First-principles data

rev-vdW-DF2 gives CH3CH2CH2CH2* on Si-terminated C54-TiSi2(111) a net Bader charge on the adsorbate of -0.65 e, a work function change on adsorption (one adsorbate per 1.36 nm²) of -0.33 eV and a highest harmonic wavenumber of the adsorbate of 3010 cm-1.
r2SCAN predicts that a Ga atom (bonded to 4 O; 3.60 Å from the defect) at an O vacancy (charge +2; the missing O was bonded to 1 Ga and 2 Zn; nearest metals Zn at 2.6 Å, Zn at 2.8 Å, Zn at 2.9 Å, Ga at 2.9 Å and Ga at 3.5 Å) in InGaZnO4 in the amorphous state (remark: such values missed their lab check; a learned potential made the glass; the sign means little, as η is near 1) has a quadrupole coupling C_Q of ⁷¹Ga of 19.7 MHz and a field-gradient asymmetry η of 0.98.
DD-r2SCAN gives a lanthanum dopant on a hafnium site neighboring hydrogen at an interstitial site in ordered Hf0.5Zr0.5O2 in Pc (chemically ordered alloy, most stable configuration at every charge state) (remark: not checked against measurements) a relaxation volume (charge 0) of 15.1 Å³, a slope of the formation energy with tensile biaxial strain in the (001) plane (charge 0) of -299 meV/% and a slope of the formation energy with tensile strain under uniaxial stress along [100] (charge 0) of -93 meV/%.
r2SCAN predicts that a silver dopant on a titanium site in rutile TiO2 (remark: this charge state isn't settled) has a Bader charge of the Ag atom (defect charge -1) of 1.35 e.
ωB97M-V/SMD//B3LYP-D4 with 12 explicit outer waters predicts that the reaction [CeF3(H2O)5]⁺ + F⁻ ⇌ [CeF4(H2O)4] + H2O in aqueous solution (remark: this method missed its lab check; the method's mean absolute error on like measurements is 1.8 log units) has a log10 of the binding constant at 25 °C of 4.6 and a standard Gibbs energy of reaction at 25 °C of -26.0 kJ/mol.
r2SCAN on r2SCAN+rVV10 geometries gives the reaction Si-N + H2 → Si-H + H-N of one molecule with one Si-N bond in amorphous silicon nitride with 20 at.% incorporated H (SiN:H, simulated as Si44N62H26) (scission of a representative 1.8 Å bond, with 4 N around the attacked silicon and 3 Si around the leaving nitrogen, whose other bonds lie 113° and 140° from it) (remark: the same calculation in r2SCAN+rVV10 missed its lab check on reaction energies; the glass is a bond-switching model) a reaction energy (from the free gas and the empty glass, negative if favourable) of 1.36 eV.
PBE0-D3(BJ)/SMD//B3LYP-D4 predicts that the aqueous cleavage of the Hf-O bond of Hf(OH)3-OHf(OH)3 (a cluster model of HfO2) by acid hydrolysis with H3O⁺ (3 further explicit waters, etchant at 1 mol/L, hydrolysis) (remark: this method missed its lab check; includes the metal's uptake of water; the metal may hold too few waters; forms with a further bridge, which can be much lower, were left out) has a Gibbs energy of the reactant complex relative to the separated reactants (25 °C) of -105.8 kJ/mol, a Gibbs energy of the transition state relative to the separated reactants (Hf-O breaks, 25 °C) of -45.6 kJ/mol and a Gibbs energy of the product complex relative to the separated reactants (25 °C) of -67.6 kJ/mol.
r2SCAN predicts that Mg substituting for Al at the Σ3 (112)[1-10] symmetric tilt grain boundary in NiAl with the CsCl structure (Al-site substitution at the site of greatest compression, GB area per solute 0.80 nm²) (remark: not checked against measurements) has a segregation energy from a substitutional site in bulk NiAl (negative if bound) of 0.00 eV.
scalar-relativistic Hartree-Fock gives an isolated neutral Mg–Ba atom pair (lowest unrestricted SCF solution located) (remark: unlike r2SCAN's) a net number of unpaired spins (2.8 Å apart) of 0.00, a net number of unpaired spins (3 Å apart) of 0.00 and a net number of unpaired spins (3.25 Å apart) of 0.00.
PBEsol predicts that substitutional S at the Ru site of the Σ5 (210)[001] symmetric tilt grain boundary in CsCl-type RuAl (1 solute atom per 1.19 nm²) (remark: not checked against measurements) has a segregation energy from a substitutional site in bulk RuAl (negative if bound) (most stable site) of -2.08 eV.
dielectric-dependent range-separated hybrid r2SCAN predicts that substitutional Cr on the W site with an adjacent H adatom in freestanding single-layer 2H-WSe2 (remark: the same atoms are lower as another defect; such values missed their lab check) has a transition level above valence band (+1/0) of 0.21 eV, a transition level below conduction band (+1/0) of 2.37 eV, a transition level relative to the vacuum level (+1/0) of -5.56 eV, a transition level above valence band (0/-1) of 1.77 eV, a transition level below conduction band (0/-1) of 0.81 eV and a transition level relative to the vacuum level (0/-1) of -4.00 eV.
DD-PBE0 on r2SCAN+rVV10 geometries predicts that rock-salt MgO with 1 Be for Mg in 16 formula units ((001) film at +2% biaxial strain, space group Cm) (remark: not checked against measurements) has a calculated band gap of 7.60 eV.